Crystal, Symmetry, System, Theory, Bader charge on Ta in the most stable configuration [e], "m_Ta, lowest-energy state [Bohr magnetons]", Defect relaxation volume in the ground state [Å^3], Minimum Ta-P distance in the ground state [Å], Minimum Ta-Mo distance in the ground state [Å]
MoP, P-6m2, Ta migration by the interstitial mechanism, r²SCAN, 1.40, 0, 28.1, 2.48, 3.22